crystal  symmetry  theory  result
AuUI6  C2/m, #12  r2SCAN+rVV10  μ_0M_s 0.037 T
RbCd2F6  P-31m, #162  r²SCAN  μ_0M_s 0.067 T; electron spin polarisation at εF -100 %